Calculated properties

cubic PbSnAsSe (space group #216) | a learned potential, which relaxed it where DFT didn't | MLIP-relaxed volume: 25.45 Å^3/atom | E_form (relaxed and evaluated with an ML potential): -0.221 eV atom⁻¹ | energy above hull after MLIP-only relaxation: 86 meV/atom
orthorhombic CsYZnSe3 (space group #63) | r²SCAN | hole effective mass in the lightest direction: 0.29 m0 | highest hole effective mass in any crystal direction: 5.91 m0 | valence-band DOS effective mass: 1.28 m0 | energy separation to the next band at the valence band maximum: 0.13 eV | smallest separation ΔE_min to the next band for near-edge hole states: 0.06 eV | abs(Ev↑ − Ev↓): 0.00 eV
B20 RhSi (space group P213) | r²SCAN | heat of formation: -0.8 eV atom⁻¹ [expt.: formation enthalpy = -122.17 kJ/mol]
tetragonal WReGa (001) surface (space group #129) | PET-MAD (on structures that it relaxed, not DFT) | dissociative adsorption barrier of gas-phase H2 (MLIP, on MLIP-relaxed structures): 0.61 eV